Simulation summary

Task: estimate the AMSET without the carriers' screening of phonons (r2SCAN's bands fitted to HSE06's, with spin-orbit coupling) result for Cu₂CdSiTe₂S₂ [Fmm2].
Answer: Fröhlich scattering fraction for electrons in the impurity-free crystal at 600 K 90 %, AMSET n-type PF_best/PF_worst at 600 K and the optimal doping for the best axis 2.0, maximum n-type power factor along the best axis at 600 K (AMSET) 14.6 μW/(cm K²), n-type electrical conductivity from AMSET at a carrier density of 10¹⁹ cm⁻³ and T = 600 K 107 S/cm and electron mobility at n = 10¹⁹ cm⁻³ and 600 K (AMSET) 67 cm²/(V s)

Q: What does r2SCAN+rVV10 give for La₃Au₃Sb₄ [I4̄3d]?
A: The compression modulus is 82 GPa.

Task: estimate the strained cells' levels (r2SCAN, without spin-orbit coupling) result for BeP₂ [C2/c].
Answer: valence-band deformation potential 3.1 eV

Q: What does r2SCAN, from the optical spectrum give for Mo₅SiB₂ T2 phase?
A: The plasma frequency of the conduction electrons is 4.79 eV.

Task: estimate the r2SCAN result for Na₄GeO₄ [P1̄].
Answer: modulus of rigidity 32 GPa and Young's modulus 81 GPa

Q: What does r2SCAN give for the (010) face of SiAsN₃ [P2₁] (remark: may be polar)?
A: The surface energy is 1.48 J/m2.

Task: estimate the r2SCAN result for ScNiP [Pnma].
Answer: compression modulus 158 GPa

Task: estimate the r2SCAN, harmonic result for YTa₂N₄ [Cmcm].
Answer: minimum optical phonon frequency at q = 0 (r2SCAN, imaginary given as negative) 70 cm-1, r2SCAN maximum zone-center phonon frequency without the nonanalytic correction 742 cm-1, minimum r2SCAN phonon frequency at cell-doubling zone-boundary points (negative if imaginary) 52 cm-1, most negative vibrational frequency with the r2SCAN meta-GGA (0 if all frequencies are real) 0 cm-1, max. phonon freq. (r2SCAN) 744 cm-1 and r2SCAN phonon frequency averaged over all modes 363 cm-1

Q: What does r2SCAN+U give for the (110) face of NiTiTeO₆ [P4₂nm]?
A: The ionisation energy is 7.52 eV.

When Ba2SiO4 (Pnma) is measured, the refractive index is 1.81 (at 589 nm, least principal value).
Task: estimate the r2SCAN with independent particles and HSE06's gap, at long wavelengths result for orthorhombic Ba2SiO4 [Pnma] (gap: HSE06, wavelength: 589, thickness: 500).
Answer: long-wavelength refractive index (IPA) 1.796 and independent-particle birefringence Δn in the long-wavelength limit 0.023

Task: estimate the r2SCAN+rVV10 result for MgNiIn₄ [I4/mcm].
Answer: compression modulus 67 GPa

Task: estimate the r2SCAN result for LaNi₂Zn₅ [Immm].
Answer: phonon-limited resistivity at 300 K along the most conductive direction (r2SCAN) 15.53 uOhm cm

Task: estimate the G0W0 from r2SCAN result for delta-TaN [Fm3̄m].
Answer: excited-electron lifetime at 2 eV from one-shot GW 5.7 fs, G0W0 electron inelastic mean free path at 2 eV 3.9 nm, G0W0 electron inelastic mean free path at 5 eV 1.4 nm, quasihole lifetime at 2 eV from one-shot GW 7.5 fs and hot-hole inelastic mean free path λh at 2 eV from one-shot GW 8.4 nm

Q: What does r2SCAN+rVV10 give for the (100) face of AgMgGaTe₃ [C222₁]?
A: The surface energy is 0.48 J/m2.

Task: estimate the HSE06 result for zinc-blende BeS [F-43m].
Answer: calculated lowest direct bandgap 6.78 eV

Task: estimate the r2SCAN result for Sr₄Zn₃Ge [C2/m].
Answer: magnetic moment 0.00 μB/atom

Task: estimate the AMSET without the carriers' screening of phonons (r2SCAN's bands fitted to HSE06's, with spin-orbit coupling) result for BiScO₄ [P2/c].
Answer: μn at 900 K from AMSET 9 cm²/(V s), AMSET power factor at 900 K and optimal electron doping 3.8 μW/(cm K²), AMSET-predicted Seebeck coefficient α at 900 K for 10¹⁹ cm⁻³ electron doping -340 μV K⁻¹, maximum figure of merit zT under electron doping at 900 K using an assumed lattice thermal conductivity 0.25, μe (AMSET, 900 K, second-best axis) 10 cm²/(V s) and Fröhlich scattering rate for electrons in the pristine material at 900 K 356.0 per ps

Task: estimate the phonons at Γ and the response to a field (r2SCAN+D4) result for AuSbS [Pca21].
Answer: total (electronic + ionic) dielectric constant passed to AMSET 17.1 and effective polar-mode energy Epo 21 meV

Q: What does r2SCAN give for ordered In₀.₂₅Ga₀.₇₅Te [P6₃mc]?
A: The density ρ is 5.22 g cm⁻³, the energy above the convex hull of competing phases is 18 meV/atom and the cohesive energy per atom is 2.94 eV per atom.

Task: estimate the derived from AMSET without the carriers' screening of phonons (r2SCAN's bands fitted to HSE06's, with spin-orbit coupling), and from the phonons' Boltzmann equation (r2SCAN) result for Mg₂GeSiN₄ [Pc] (temperature: 300).
Answer: n-type zT_max at 600 K with κ_lat extrapolated from 300 K 0.0066

Task: estimate the r2SCAN result for the (313) face of In₂AlN₃ [Cm].
Answer: surface energy 1.58 J/m2

Task: estimate the r2SCAN+rVV10 result for Al₂SnTe [I4̄2d].
Answer: phononic thermal conductivity κph parallel to the crystallographic a axis at 300 K from the BTE at the r2SCAN level 19.24 W/m-K, lattice thermal conductivity along the b axis at 300 K (BTE, r2SCAN) 19.24 W/m-K, lattice thermal conductivity κL in the c direction at 300 K from the phonon BTE with the r2SCAN functional 16.60 W/m-K, cutoff MFP giving half of the total lattice thermal conductivity at 300 K by the BTE with the r2SCAN meta-GGA 254.0 nm, average LTC at 300 K excluding isotope scattering, from r2SCAN Boltzmann transport calculations 19.47 W/m-K and Γ_4ph/Γ_total of heat-carrying phonons at 300 K (r2SCAN, BTE) 14.0 %

Task: estimate the r2SCAN result for K₂MoO₄ [C2/m].
Answer: compression modulus 33 GPa

Q: What does the Boltzmann equation for a metal (r2SCAN, scaled by Ziman's formula, with PBEsol's spin-orbit correction) give for HfTiSb [I4/mmm] (spin-orbit: if heavy)?
A: The r2SCAN Ziman electron-phonon resistivity at 77 K, SOC-corrected where applicable is 4.44 uOhm cm.